HSE06 (relaxed in HSE06) predicts that F_O in a-InGaZnO4 (parent site O, CN = 4: Ga (1.91 Å), In (2.14, 2.26, 2.33 Å)) (remark: a learned potential made the glass; not checked against measurements; one site in one model) has a reaction energy ΔE for V_O (charge 0) + ½F2 → filled site (charge +1) with EF at the conduction band minimum (negative if favourable) of -4.98 eV and a reaction energy ΔE for V_O (charge +2) + ½F2 → filled site (charge +1) with EF at the conduction band minimum (negative if favourable) of -4.85 eV.